Simulation summary

Crystal  Symmetry  Case  Functional  Energy relative to the unstrained cell [meV/atom]  Mean in-plane stress, positive in tension [GPa]
TaVO5  C2/m  +2% biaxial strain in the (001) plane  PET-OMat-S (machine-learned potential)  6.953  3.406